Sr4MnTiO8 in Cmmm, neutral Ti vacancy, Ti-rich by r2SCAN+U => formation energy 14.2 eV
Sr$_2$Sc$_2$O$_5$ in C2/m, No. 12, neutral missing O atom (v$_{O}$), Wyckoff 4i, x = 0.15, y = 0, z = 0.55, oxygen-rich growth by r²SCAN (remark: Another defect let the crystal relax to a form that is 4 meV per atom lower, so the crystal is unstable at 0 K, and these numbers are for the undistorted form) => formation energy 6.6 eV
NiPdSi2 in P21/m, neutral Ni vacancy, Ni-rich by r²SCAN => formation energy 1.8 eV
CdP$_2$ in Pna2$_1$, No. 33, neutral missing P atom (v$_{P}$), 4a position, fractional coordinates 0.01, 0.73, 0.15, phosphorus-rich environment by r²SCAN => formation energy 2.3 eV
TiBe12 in I4/mmm, neutral Be vacancy, site 8i at 0.35 0 0, Be-rich by r²SCAN => formation energy 1.7 eV
La5Sn2Ge in Pbam, neutral La vacancy, site 2a at 0 0 0, La-rich by r²SCAN => formation energy 1.5 eV
cubic ZrO$_2$, neutral missing O atom (v$_{O}$), O-rich by r²SCAN => formation energy 6.1 eV
C2H6BaN8O4 in C2/c, neutral H vacancy, site 8f at 0.24 0.43 0.59, H-rich by r2SCAN+rVV10 => formation energy 2.7 eV